Computed values

When Cs2CaSnH6 [P4mm] is calculated with derived from G0W0@r²SCAN (with r²SCAN's spin-orbit coupling added), the theoretical absolute offset from 0.95 eV of the G₀W₀ energy gap Eg including spin-orbit interaction is 0.05 eV.
We ran derived from G0W0@r²SCAN (with r²SCAN's spin-orbit coupling added) on Ca3Zn2As2H4 [R-3m, #166] and found that its theoretical absolute offset from 0.95 eV of the G₀W₀ energy gap Eg including spin-orbit interaction is 0.60 eV.